Simulation summary

When a gain peak (mostly the N-C stretch of CH2 bonded to C and N) in the infrared difference spectrum (after less before, reacting groups only, field normal to the surface, 20 cm-1 line width) of the step N-H* + Hf(NEtMe)4 → N-Hf(NEtMe)3* + HNEtMe on (101) surface of α-cristobalite SiO$_{2}$ with 4.9 NH$_{2}$ groups per nm² (1.6 nm² cell) is calculated with r2SCAN+rVV10 (remark: such values missed their lab check in r2SCAN+rVV10; one of several forms of this termination; the product may have lower forms), the ω$_{harm}$ is 1169 cm^-1.

When interstitial H next to interstitial N in diamond cubic Si in Fd-3m (charge 0, C1 symmetry, local vibrational mode: the 3rd highest of 4) is calculated with PBEsol at r2SCAN's lattice (remark: the structure may be metastable in r2SCAN), the harmonic frequency calculated in the 64-atom host supercell with one k-point is 1020 cm^-1.

We ran HSE06 at r2SCAN's lattice on the Si$_{N}$–Ge$_{Si}$ pair in beta-silicon nitride (charge +3, Cs symmetry, local vibrational mode: the 2nd highest of 4, mostly of atoms other than the defect's Si, in a phonon gap) (remark: its lab check passed, but had no case like this) and found that its harmonic vibrational wavenumber is 797 cm^-1.

When the band of the O-H stretch of hydrogen-bonded OH bonded to two Hf (one mode per cell) at the reacting site before the step Mo(CO)6 → Mo(CO)5* + CO on hydroxylated m-HfO$_{2}$(-111) surface (OH coverage: 2.3 nm⁻² terminal, 2.3 nm⁻² bridging) (1.3 nm² cell) is calculated with r2SCAN+rVV10 (remark: such values missed their lab check in r2SCAN+rVV10), the ω$_{harm}$ is 3112 cm^-1 and the ν̃_harm with H replaced by ²H is 2270 cm^-1.